Computed values

rhombohedral SrBaS2O8 [#148] (at 15 gigapascals) was studied in r2SCAN+D3(BJ)+SOC, where its volume equals 11.9 Å³/atom. Within DFT-HSE06, α-SrSiO3 [#15] is found to have a calculated band gap of 6.43 eV.